First-principles data

formula  space group  system  method  result  expt.
tetragonal BC2Sc2  I4/mmm, No. 139  -  r2SCAN+rVV10  density 3.52 g/cm³; energy relative to competing phases -23 meV/atom; atomization energy per atom 6.75 eV per atom; DOS(EF) 0.34 per eV per atom  -
monoclinic AlCrO2  P2/c, No. 13  -  PBE  density 4.38 g/cm³; atomization energy per atom 5.52 eV per atom; DOS(EF) 0.18 per eV per atom  -
orthorhombic CoCs2Mn2Se4  C222, No. 21  -  PBE  density 4.82 g/cm³; energy relative to competing phases 39 meV/atom; atomization energy per atom 3.46 eV per atom  -
SbB3S6  R3  -  r2SCAN  density 1.86 g/cm³; energy relative to competing phases 37 meV/atom; atomization energy per atom 4.30 eV per atom  -
orthorhombic C2FeV2  Cmcm, No. 63  -  r2SCAN  density 6.48 g/cm³; atomization energy per atom 6.13 eV per atom; DOS(EF) 0.438 per eV per atom  -
orthorhombic CuPt2Th  Pnma, No. 62  -  r2SCAN  density 15.54 g/cm³; energy relative to competing phases 70 meV/atom; atomization energy per atom 6.22 eV per atom; DOS(EF) 0.44 per eV per atom  -
tetragonal Cs2F13Tl2V3  P4/mmm, No. 123  -  r2SCAN+U  density 5.13 g/cm³; energy relative to competing phases 67 meV/atom  -
orthorhombic Br7CrOTi  Fmm2, No. 42  -  PBE  density 2.29 g/cm³; energy relative to competing phases 47 meV/atom; atomization energy per atom 3.26 eV per atom  -
tetragonal Co8Fe5Mn3  P4/mmm, No. 123  -  r2SCAN  density 8.24 g/cm³; energy relative to competing phases 0 meV/atom; atomization energy per atom 4.65 eV per atom; DOS(EF) 0.20 per eV per atom  -
triclinic I10La6Pd  P-1, No. 2  treated as non-magnetic  r2SCAN+rVV10  density 5.19 g/cm³; atomization energy per atom 4.12 eV per atom; DOS(EF) 0.088 per eV per atom  -
Ba2SiS4  P21/m  -  PBE  density 3.52 g/cm³; atomization energy per atom 4.58 eV per atom  Ba2SiS4 (orthorhombic, Pnma): density = 3.88 g/cm³ (direct density measurement)
monoclinic CrMnO5V  C2/c, No. 15  -  PBE+U  density 3.90 g/cm³  -